Computed values

## α-gallium nitride, complex formed by a nitrogen interstitial and manganese replacing gallium, charge +1, spin 2, about Cs symmetry, nucleus: Mn with 5 N at 1.83 to 2.03 Å, part of the defect and with the most spin
HSE results
remark: transition-metal guests' couplings missed their lab check; a state with opposed spins is lower; not HSE06's ground state; the orbital term is left out, and may be large
principal value of A(⁵⁵Mn) with the smallest absolute value: -52.6 MHz
⁵⁵Mn principal HFCC Aii (intermediate in magnitude): -61.5 MHz
A(⁵⁵Mn) principal value of largest magnitude: -111 MHz
core contribution to the isotropic hyperfine coupling A_iso(⁵⁵Mn): -193 MHz